Calculated properties

Q: What does HISS give for S on O's site in alpha-Al2O3 [R-3c] (net spin 1 μB at charge +3 and 0 μB at charge +2, in a metastable form at charge +2) (remark: it has rearranged away from the named sites; one charge is never the lowest (negative U); one vibration describes it poorly; such values missed their lab check)?
A: The Huang-Rhys parameter for charge state +3, from the relaxed geometry of charge state +2 is 61, the accepting-mode phonon energy ħΩ for charge state +3, along the +3/+2 configuration coordinate is 28 meV, the Huang-Rhys parameter for charge state +2, from the relaxed geometry of charge state +3 is 80, the accepting-mode phonon energy ħΩ for charge state +2, along the +3/+2 configuration coordinate is 34 meV and the emission linewidth at 0 K for electron capture by the +3 charge state is 0.67 eV.

Q: What does r2SCAN give for polar Pca2₁ Hf0.5Zr0.5O2 with cation-site fractions of 12.5% Al and 12.5% Nb (cell and ions relaxed to zero stress, single Hf12Zr12Al4Nb4O64 SQS cell, single-domain state, 1 along the long axis, 3 along P measured from the fluorite phase) (remark: not checked against measurements; uncertain, as one strain is very soft; functionals disagree widely)?
A: The piezo coefficient d33 is -35.3 pm/V.

Q: What does ωB97X-D3(BJ) give for gaseous AsMe2⁺ (singlet, cation of: dimethylarsenic)?
A: The vibrational zero-point energy is 1.965 eV.

Q: What does HSE06 on r²SCAN geometries give for a Ga atom (neighbours O at 1.82, 1.83, 1.89 and 1.93 Å; nearest metal Ga at 3.08 Å; 2.25 Å from the defect) at interstitial H (charge 0; as H on metal; nearest metals Ga at 1.8 Å, Ga at 2.2 Å, Ga at 2.6 Å, Ga at 2.8 Å and Ga at 3.4 Å) in Ga2O3 (amorphous) (remark: a learned potential made the glass; this form is never the stable one in HSE06)?
A: The s-projected atomic spin population (PAW sphere) is -0.005 electrons, the p contribution to the atom's net spin in its projector augmented-wave (PAW) sphere is -0.008 electrons and the d-orbital spin population in the atom's PAW sphere is 0.001 electrons.

Task: estimate the transition-state theory on ωB97M-V//r²SCAN+rVV10 with a CCSD(T) cluster correction result for the etch step (*CH2)2(*O)SiF + CH3F(g) → (*CH2)(*O)SiF2 + *CH2(CH3) (CH3F breaking the Si-C back bond; CH2 in place of two of the site's O neighbours) on α-cristobalite SiO2(101) with 4.9 Q3 silanols per nm² (1.63 nm^2 surface supercell) (remark: r2SCAN+rVV10 missed its lab check on barriers).
Answer: base-10 logarithm of the forward rate per unoccupied site in s⁻¹, from the gas at 1 Torr, 25 °C -53.3, base-10 logarithm of the forward rate per unoccupied site in s⁻¹, from the gas at 1 Torr, 250 °C -29.7, base-10 logarithm of the forward rate per unoccupied site in s⁻¹, from the gas at 1 Torr, 600 °C -16.8, log10 k (k in s⁻¹) at 25 °C, starting from the adsorbed state -49.9, log10 k (k in s⁻¹) at 250 °C, starting from the adsorbed state -23.6 and log10 k (k in s⁻¹) at 600 °C, starting from the adsorbed state -9.6

Task: estimate the HSE06 result for interstitial H in amorphous In-Zn oxide (In:Zn = 1:2) (mean over 8 sites with 1 In + 1 Zn around the site, Fermi level at the conduction band minimum, against ½H2) (remark: a learned potential made the glass; not checked against measurements; some of its traps are shallow in r2SCAN, and may ionise in a larger cell).
Answer: formation energy E_f of the -1 charge state (-1 state restricted to the hydride) 1.31 eV

Q: What does RPBE//r²SCAN+rVV10 give for the etch step *MoOF + *F → MoOF2(g) (the Mo is an adatom, and takes F from the terrace) on Mo(110) with 8.0 F per nm² on its terrace (1.12 nm² cell) (remark: not checked against measurements; other bonds change too; the open-shell product is less sure)?
A: The reaction energy with the separated products as the final state is 2.45 eV, the desorption energy of the volatile product is 2.12 eV and the negative of the adsorption energy of the gaseous product in its most stable adsorbed form found is 2.32 eV.

Q: What does r²SCAN+rVV10 give for one Ar atom in amorphous SiOCN with 11% H (modelled as Si40O40N18C10H14) (at one cell's bottleneck, in a ring of 11 Si, 2 C, 2 N and 7 O atoms, centred 2.28 Å from the nearest atom of the undisturbed glass, closest contact Ar to H 2.42 Å) (remark: the glass is a bond-switching model)?
A: The diffusion jump length λ is 7.5 Å, the largest net host-atom displacement for the hop across the barrier is 0.0 Å, the migration energy Em for that individual jump from its shallower side, computed with coarser settings is 0.52 eV and the ΔE‡ for that one hop from the deeper to the shallower site (coarser settings) is 0.54 eV.

Task: estimate the r²SCAN+rVV10 result for the etch step *HfF2 + *O + HF(g) + H2O(g) → *HfF2-F + *O-H + H2O(g) (HF splitting its H-F bond over HfF2 and O, with H2O as the proton's relay) on fluorinated monoclinic HfO2(001), with 7.6 bridging F per nm² (1.06 nm^2 surface supercell) (remark: the surface is metastable, as it has a lower form).
Answer: r(Hf–F) for the newly formed bond, product 1.92 Å and r(O–H) for the newly formed bond, product 0.97 Å

Q: What does PBE0-D3(BJ)//ωB97X-D3(BJ) give for gaseous IrO(OH)2 (name: dihydroxooxoiridium) (remark: not checked against measurements)?
A: The vertical ionization potential is 9.60 eV, the adiabatic ionisation energy is 9.29 eV and the EA_v is 1.28 eV.

Task: estimate the HSE06 ΔSCF result for a Si atom (bonded to 1 H at 1.55 Å, 1 O at 1.68 Å and 3 Si at 2.36 to 2.58 Å; bonded to the added H; 0.6 Å into the Si0.75Ge0.25 from the interface) at interstitial H (charge -1; 0.2 Å into the amorphous SiO2 from the interface) in a stack of SiO2-capped Si0.75Ge0.25(001) pseudomorphically strained to silicon (remark: atoms' shifts narrowly missed their lab check; one small model of the interface; the alloy is an ordered stand-in; the frozen core made Si's shifts 12% too large in test molecules).
Answer: Si 2p XPS peak shift towards higher binding energy from the mean peak position inside defect-free Si0.75Ge0.25 0.22 eV

Q: What does rev-vdW-DF2 give for C adatom on Ru(10-15) precovered with 14.8 O atoms per nm² (cell cross-section 1.35 nm^2) (remark: this method missed its lab check on clean surfaces; the surface itself rearranges; the layer rearranges into a higher form than its reference, and a lower one may exist; the search may have missed a lower arrangement of the layer)?
A: The formation energy relative to CH4(g) and H2(g) is 2.24 eV and the shift in adsorption energy vs. the clean surface (positive if weaker) is 1.21 eV.